Simulation summary

Crystal & Case & Theory & Electron affinity χ [eV] \\
\hline
rock salt CsH (111) & terminated by a half-occupied layer of Cs over H, from the bulk band edges & HSE & -0.87 \\